We ran CCSD(T)//ωB97X-D3(BJ) on the gas-phase protolysis SiF2I2 + HI → SiFI3 + HF (remark: the same calculation in ωB97M-V missed its lab check on activation energies; its basis overbinds saddles with such heavy atoms, so the barrier is probably too low) and found that its enthalpy of the singlet transition state relative to the separated reactants at 298 K is 178.8 kJ mol⁻¹. When substitutional Y on the Ge site in α-quartz GeO<sub>2</sub> (charge 0, spin 1/2, about C1 symmetry, nucleus: Ge with 4 O at 1.73 to 1.74 Å, 4.43 Å from the atom with the most spin) is calculated with PBEsol on HSE06 geometries (remark: a lower, rearranged state exists; the isotropic part lacks core polarization), the ⁷³Ge isotropic HF parameter a is 1.24 MHz and the ⁷³Ge anisotropic hf coupling A<sub>aniso</sub> (A∥ = A<sub>iso</sub> + 2A_aniso) is -0.02 MHz. We ran r2SCAN+rVV10 on a shorted capacitor of wurtzite Al0.67Sc0.33N (0001) between Mo(110) electrodes (8 cation planes thick, ordered alloy with zigzag chains of the rarer cation, bcc Mo strained to fit the film, abrupt single-domain model, with Hf in place of all the outermost cations at its top interface, polarized away from the top interface) (remark: not checked against measurements) and found that its through-thickness electric field in the film (positive along P, negative against it) is 2.7 MV/cm. When threefold-coordinated Ge (three Ge neighbours) with added OH, close to the interface of GeO<sub>2</sub> on Ge(001) (depth in Ge = 1.5 Å, relative to interface 2) is calculated with HISS (remark: one site in one model; the site was built around H, so may be tight; a lower structure may be missing; not checked against measurements), the passivation reaction energy (negative = exothermic) with O<sub>2</sub> and H<sub>2</sub> molecules as reservoirs, E<sub>F</sub> at mid-gap of Ge is -3.30 eV and the passivation energy with H<sub>2</sub>O, releasing 1/2 H<sub>2</sub> (negative if exothermic, Fermi level at Ge midgap) is -0.54 eV. When the band of the Si-O stretch of OH bonded to Si (2 modes per cell) at the reacting site before the step Hf-O-H* + GaMe3 → Hf-O-GaMe2* + CH4 (earlier: HfCl4 binds at O-H and loses Cl as HCl, then H2O replaces the grafted group's Cl with OH, releasing HCl (three times)) on hydroxylated (101) face of α-cristobalite SiO<sub>2</sub> with 4.9 OH nm⁻² present as single silanols (in-plane cell area of 1.6 nm²) is calculated with rev-vdW-DF2 (remark: such values missed their lab check in r2SCAN+rVV10), the intensity-weighted mean harmonic frequency is 919 cm-1. We ran HSE06 hybrid DFT on F on O's site next to Ga on Zr's site in monoclinic ZrO2 (P21/c) (charge -1, spin 1/2, on the O site with 3 Zr at a mean 2.09 Å, about C1 symmetry, nucleus: Ga with 3 O at 1.92 to 2.07 Å, part of the defect and with the most spin) (remark: this charge is never the stable one; the isotropic part lacks core polarization) and found that its Fermi contact term for ⁶⁹Ga is 7616 MHz and its anisotropic part (A∥ − a<sub>iso</sub>)/2 of the ⁶⁹Ga hyperfine interaction is 41.8 MHz. We ran r2SCAN+rVV10 on the band of the C-H stretch of CH3 bonded to C (the higher in wavenumber of 2 such; 2 modes per cell) at the reacting site after the step SiH3(NiPr2) → SiH3* + NiPr2* on bare Ru(0001) (1.0 nm² cell) (remark: not checked against measurements; the product may have lower forms) and found that its IR intensity per cell from the dynamic dipole normal to the surface is 29 km/mol. When Co at an interstitial site in fluorite CaF<sub>2</sub> (Δμ<sub>i</sub> = 0 for all elements, relative to the elemental phases) is calculated with r2SCAN with HSE06 band edges (remark: a lower state may be missing; an unsure finite-size correction; not checked against measurements), the midgap formation energy is 2.85 eV and the favored charge state for the Fermi level at the gap center is 2 e.